DFT results

crystal  theory  remark  adatom–surface atom exchange barrier, Eex [eV]
single Cu adatom on one pseudomorphic layer of Ru grown on Ta(110)  RPBE  not checked against measurements; the clean slab's structure differs between functionals; the added element's arrangement is assumed  0.522